DFT results

Within HISS, TiMoReS6 (P3m1) (at 4 GPa) is found to have a theoretical band gap of 0.00 eV.

VTe2 (P-3m1) was studied in AM05+SOC, where its density of states within about 0.2 eV of the Fermi level equals 0.872 states/eV per atom, its largest spin moment on one atom equals 1.137 μB and its largest orbital moment on one atom, in size equals 0.017 μB.